Computed values

compound	space group	case	theory	remark	result
a shorted capacitor of tetragonal (P4mm) PbZr0.5Ti0.5O3 (001) between O-ended IrO2(101) electrodes	-	11 cation planes thick, ending in PbO, ordered alloy, rutile IrO2 strained to fit the film, single domain	r2SCAN+rVV10	not checked against measurements	mean out-of-plane polar cation-anion offset in the bulk 0.42 Å
surface reaction SiH3CH3(ads) → SiH2CH3(ads) + H(ads) on Co/Si-terminated CoSi(100) initially covered with CH3 at 6.8 per nm²	-	surface cell area 1.17 nm²	harmonic transition-state theory on rev-vdW-DF2	this method missed its lab check on clean surfaces' barriers; the layer rearranges into a higher form than its reference, and a lower one may exist; any barrier to entering the layer is left out	log10 of the reaction probability per collision from the gas (300 °C, if the layer doesn't block it) -1.3
Si(111) with CH3 chemisorbed on all top-layer Si atoms, one per atom	-	N atom (in N2O; bonded to N, and to C of the surface) of reacted N2O (turned into CH3N2O (with CH3 from the slab, on Si)), adsorbate coverage of 0.87 per nm²	HSE06 ΔSCF on r2SCAN+rVV10 geometries	other products may be lower; less sure, as electrons probably drifted into a level that the hole pulls down	core-level N 1s binding energy (from the vacuum level of the adsorbate-free surface, calibrated to one measured line) 403.77 eV
gallium zinc oxide (amorphous, 1 Ga per 1 Zn)	-	Zn atom (with a share of the trapped electrons; neighbours O at 1.93, 2.13 and 2.21 Å; nearest metal Ga at 2.39 Å; 1.84 Å from the defect) at an O vacancy (charge 0; the missing O was bonded to 2 Ga and 1 Zn; nearest metals Ga at 1.4 Å, Zn at 1.8 Å, Ga at 2.0 Å, Zn at 3.1 Å and Zn at 3.2 Å)	r²SCAN	such values missed their lab check; a learned potential made the glass	quadrupole coupling C_Q of ⁶⁷Zn 24.8 MHz; field-gradient asymmetry η 0.75
stibnite Sb2S3	-	Nb replacing Sb, Wyckoff position 4c, coordinated by 5 S at an average distance of 2.70 Å	r2SCAN+rVV10 with HSE06 band edges	such peaks were too low in GaN	emission peak if radiative (hole capture at charge +1) 0.78 eV
HfF4 (100) surface	-	reaction Hf(NH2)3* + F* → Hf vacancy + HfF(NH2)3(g) at a top Hf atom (originally bonded to 6 F), 1.52 nm² surface cell	rev-vdW-DF2//r2SCAN+rVV10	not checked against measurements	desorption energy of the etch product 3.80 eV
reaction HI* → H* + I* on Ir(111) precovered with 1.9 hfac per nm²	-	1.61 nm² cell, hfac: hexafluoroacetylacetonate	optB88-vdW//rev-vdW-DF2	the same calculation in rev-vdW-DF2 missed its lab check on clean surfaces' barriers; the saddle is mainly another motion than the bond's breaking	activation barrier from the adsorbed reactant 0.08 eV; reverse activation barrier from the separately adsorbed products 1.58 eV
corundum (Al2O3)	-	complex formed by N replacing O and Cu at an interstitial site, charge +3, spin 3/2, about C1 symmetry, nucleus: N with 1 Cu at 1.93 Å and 4 Al at 1.96 to 2.27 Å, part of the defect and with the most spin	HSE	-	principal ¹⁴N hyperfine value (smallest in size) -8.69 MHz; principal ¹⁴N hyperfine value (middle in size) 10.2 MHz; principal ¹⁴N hyperfine value (largest in size) 28.5 MHz; core-polarization part of the isotropic ¹⁴N hyperfine coupling -18.1 MHz
rock-salt MgO	-	complex formed by Al replacing Mg and Ti replacing Mg, charge 0, spin 3/2, about C2v symmetry, nucleus: O with 1 Al at 1.99 Å and 5 Mg at 2.09 to 2.22 Å, 4.63 Å from the atom with the most spin, mean of 2 alike	PBEsol on HSE06 geometries	not a gapped ground state in this method	isotropic ¹⁷O hyperfine coupling a -7.22 MHz; axial ¹⁷O hyperfine coupling b (A∥ = a + 2b) -0.10 MHz; quadrupole coupling eQVzz/h of ¹⁷O -1.57 MHz; net spin on the atom (in its Voronoi cell) 0.004 electrons
the aqueous cleavage of the Ge-H bond of Ge(GeH3)(SiH3)2-H (a cluster model of SiGe) by OH⁻	-	3 further explicit waters, etchant at 1 mol/L, direct path with no adduct	B3LYP-D4/C-PCM	this method missed its lab check; ωB97M-V's barriers for Ge and SiGe are far above those from measured etch rates	Gibbs energy rise at 25 °C (between the two points that set ωB97M-V's barrier) 134.9 kJ/mol
gallium zinc oxide (amorphous, 1 Ga per 2 Zn)	-	O atom (neighbours Ga at 1.83 Å (which has 4 O), Ga at 1.83 Å (4 O), Zn at 2.00 Å (5 O)), melt-quench model no. 4, without defects	r²SCAN	not checked against measurements; a learned potential made the glass	initial-state O 1s binding-energy shift (relative to its element's mean in the defect-free film) -0.06 eV
Cu thermal ALD on the Cu(111) surface with Cu(acac)2 as the precursor and Zn(C2H5)2 as the co-reactant	-	doses: 10 Pa for 2 s then 100 Pa for 10 s, with 5 s purges, acac: acetylacetonate	a mean-field microkinetic model on r2SCAN+rVV10//rev-vdW-DF2 (worse than guessing on published processes)	this model missed its lab check; the precursor already loosens a ligand as it lands; the model has no sink for the precursor's carbon, so any that stays limits growth; the cycles deposit an excess of the co-reactant's metal, off the film's composition, with solid C favoured; the co-reactant alone keeps depositing its own metal; the outcome rests on a by-product's vapour pressure, which is very unsure	net Cu growth per cycle (400 °C) 4.8 atoms/nm²
ferroelectric orthorhombic HfO2	-	complex formed by F replacing O and Sc replacing Hf, charge -1, spin 1/2, on the O site with 3 Hf at a mean 2.10 Å, about C1 symmetry, nucleus: O with 4 Hf at 2.11 to 2.25 Å, 2.25 Å from the atom with the most spin	PBEsol on HSE06 geometries	this charge is never the stable one; the electron may be partly the host's own	isotropic ¹⁷O hyperfine coupling a -8.71 MHz; axial ¹⁷O hyperfine coupling b (A∥ = a + 2b) -5.99 MHz; quadrupole coupling eQVzz/h of ¹⁷O 1.04 MHz; net spin on the atom (in its Voronoi cell) 0.083 electrons
vapor-phase ligand metathesis of Al(CH3)2Cl with SiH(CH3)3 giving AlH(CH3)2 and SiCl(CH3)3	-	-	transition-state theory with Eckart tunneling on r2SCAN-D4//ωB97X-D3(BJ)	not checked against measurements	log10 of the rate constant in cm³ molecule⁻¹ s⁻¹ (100 °C, high-pressure limit) -24.1; log10 of the rate constant in cm³ molecule⁻¹ s⁻¹ (200 °C, high-pressure limit) -22.3; log10 of the rate constant in cm³ molecule⁻¹ s⁻¹ (300 °C, high-pressure limit) -21.0; log10 of the rate constant in cm³ molecule⁻¹ s⁻¹ (400 °C, high-pressure limit) -20.1
aqueous cleavage of the Si-O bond of Si(OH)3-OC(O)CH3 (a cluster model of deposited SiO2) by acid hydrolysis with H3O⁺	-	associative attack at 1 molar etchant, with 3 more water molecules included explicitly	PBE0-D3(BJ)/SMD//B3LYP-D4	this method missed its lab check; the change with temperature is unreliable; probably too high, as the hydronium must stay beside the bond	log10 of the Eyring rate per bond in s⁻¹ (80 °C, 1 mol/L of etchant) 2.2; log10 of the Eyring rate per bond in s⁻¹ (160 °C, 1 mol/L of etchant) 2.1
α-cristobalite SiO2(101) with 4.9 single silanols per nm²	-	band of the skeletal bend at CH bonded to two C and Zr (the lower in wavenumber of 2 such; 2 modes per cell) at the reacting site after the step O-SiMe3* + ZrCp(NMe2)3 → O-Zr(C5H5)(NMe2)2* + SiMe3(NMe2) (earlier: SiMe3(NMe2) binds at O-H and loses NMe2 as HNMe2), 1.6 nm² cell	r2SCAN+rVV10	not checked against measurements; the product may have lower forms	infrared intensity (per cell, field normal to the surface) 0.2 km/mol
N vacancy with added H and F near the interface of Si3N4 on the polar faces of GaN	-	interface 1, GaN (0001) (Ga face)/amorphous Si3N4, d = 1.2 Å into the Si3N4	HISS	one site in one model; not checked against measurements	binding energy (positive if bound) relative to a free H atom and a free F atom (Fermi level at the CBM of GaN) 6.70 eV
one Mn adatom at the triangular-microfaceted B step of the Zn(0001) surface	-	-	RPBE	the same calculation in r2SCAN+rVV10 missed its lab check on metal adatoms; the adatom is metastable, as it's lower once it enters or rearranges the surface	adsorption energy at the step's foot, from the free atom (negative if bound) -2.124 eV
wurtzite Al0.67Sc0.33N co-doped with Hf on 4.17% of cation sites and C on 4.17% of anion sites	-	zero stress, single Al30Sc16Hf2C2N46 SQS, homogeneous polarization switching via the nonpolar h-BN-like phase	r2SCAN+rVV10	-	volume per cation site (at the transition state) 22.38 Å³; c/a ratio (at the transition state) 1.274; calculated band gap (at the transition state) 1.21 eV
Se-doped BP (F-43m, 3.12% of P sites substituted, 1.3×10²¹ cm⁻³)	-	regularly spaced neutral dopants, constrained to the pristine r2SCAN cell, no SO coupling	LAK on r2SCAN geometries	not checked against measurements	Fermi level above the conduction band edge 0.281 eV
F diffusion along the Σ5 (001) twist grain boundary in bcc W	-	-	r²SCAN	this method missed its lab check	activation energy including any defect formation (along [310]) 0.82 eV; activation energy including any defect formation (along [-130]) 0.82 eV; activation energy in the easiest direction minus the bulk's -0.14 eV; activation energy in the easiest direction minus the bulk's, plus the segregation energy -3.34 eV
Fe_1 on Ti(0001)	-	-	r2SCAN+rVV10	this method missed its lab check on metal adatoms; functionals disagree on its spin	adsorption energy from the free atom (negative if bound) -3.900 eV
elementary step CH3OH* → CH3O* + H* on C2H5-covered Ru(10-15) with 5.9 preadsorbed C2H5 per nm²	-	surface cell area 1.35 nm²	optB88-vdW//rev-vdW-DF2	the same calculation in rev-vdW-DF2 missed its lab check on clean surfaces' barriers; the layer rearranges into a higher form than its reference, and a lower one may exist; the layer rearranges into a lower form than its reference; the layer has a lower arrangement that the search missed; the search may have missed a lower arrangement of the layer	reverse activation barrier from the separately adsorbed products 1.01 eV
Si0.5Ge0.5(100)-(2×1), with one Cl on each dimer atom	-	surface Si atom (bonded to 2 Si and Ge, and to O of the adsorbate; 3.4 Å below the adsorbate-free surface's top heavy atom) beside reacted N2O (split into N2 (with no bond to the surface) and O (on Si)), coverage 0.82 per nm²	PBEsol ΔSCF on r2SCAN+rVV10 geometries	one random arrangement of the alloy; other products may be lower	core-level Si 2p3/2 binding energy (from the vacuum level of the adsorbate-free surface, calibrated to one measured line) 106.01 eV; core-level Si 2p3/2 binding-energy shift (relative to the substrate's own line) 0.65 eV
ordered In0.25Al0.75P	P-43m, No. 215	Sb replacing In, atomically ordered alloy	DD-RSH-CAM	-	distance from the Sb atom to its nearest neighbour, P (charge -1) 2.57 Å; displacement of the Sb atom from the lattice site (charge -1) 0.86 Å
gaseous MgCp(NHtBu)⁺	-	doublet, cation of: (tert-butylamido)(cyclopentadienyl)magnesium	ωB97X-D3(BJ)	-	zero-point energy 6.048 eV
4H-SiC	-	complex formed by Mg replacing Si and Sc replacing Si, 4H polytype, charge -1, spin 1, on the hexagonal site of Si and the quasi-cubic site of Si, about C1 symmetry, nucleus: Mg with 4 C at 2.06 to 2.14 Å, part of the defect, 2.09 Å from the atom with the most spin	HSE	the ground state is unsure	quadrupole coupling eQVzz/h of ²⁵Mg -14.3 MHz; field-gradient asymmetry η 0.82; net spin on the atom (in its Voronoi cell) 0.073 electrons; net s spin on the atom (in its PAW sphere) -0.004 electrons; net p spin on the atom (in its PAW sphere) 0.024 electrons; net d spin on the atom (in its PAW sphere) 0.011 electrons
clean (100) facet of the cubic polymorph of TaN (distorted structure)	-	surface Ta atom (bonded to 5 N, and to O of the adsorbate; 0.5 Å below the adsorbate-free surface's top heavy atom) beside reacted SOCl2 (split into OS (on Ta) and 2 × Cl (on Ta)), adsorbate coverage of 0.65 per nm²	PBEsol ΔSCF on r2SCAN+rVV10 geometries	its lab check passed, but had no case like this; the thin slab distorts; the surface is metastable, as it has a lower form; the slab is probably too thin, so it may be 0.4 eV off; other products may be lower	core-level Ta 4f7/2 binding-energy shift (relative to the substrate's own line) -0.01 eV
SiO2-covered 4H-SiC(1-100)	-	C atom (bonded to 4 Si at 1.84 to 1.91 Å; 3.2 Å from the defect's centre; 1.9 Å into the 4H-SiC from the interface) at a C vacancy (charge -2; 3.7 Å into the 4H-SiC from the interface) in a stack	HSE	one small model of the interface	intrinsic-atomic-orbital (IAO) charge of C (ground state) -1.08 e
Al(CH3)2Cl adsorbed on the mixed aluminum/iridium-terminated (110) face of IrAl already covered with 9.8 fluorine atoms per square nanometer	-	surface cell area 1.02 nm²	rev-vdW-DF2	the surface itself rearranges; the layer rearranges into a higher form than its reference, and a lower one may exist; an adsorbed state may be short-lived; it may split as it lands; the layer has a lower arrangement that the search missed; the search may have missed a lower arrangement of the layer; may include a further rebuilding of the surface	net Bader charge on the adsorbate 0.83 e; work function change on adsorption -0.51 eV; highest harmonic wavenumber of the adsorbate 3030 cm-1
bare GaP(110)	-	reaction Te (adatom) + P (top layer) → Te (top layer) + P (adatom) (an adatom's exchange into the top layer), 1.25 nm² surface cell	HSE06-D3(BJ)//r2SCAN+rVV10	not checked against measurements	activation barrier 1.09 eV; reverse barrier 0.54 eV
amorphous In-Ga-Zn oxide (In:Ga:Zn = 1:3:2)	-	O atom (bonded to 2 Ga and 1 Zn; 2.78 Å from the defect) (the higher in coupling of 2 such) at interstitial H (charge +1; as a hydroxyl; nearest metals Ga at 2.3 Å, Ga at 2.4 Å, Zn at 2.5 Å, Zn at 2.9 Å and Ga at 3.1 Å)	LAK on r2SCAN geometries	such values missed their lab check; a learned potential made the glass; includes a lasting rearrangement of the glass	quadrupole coupling C_Q of ¹⁷O 5.63 MHz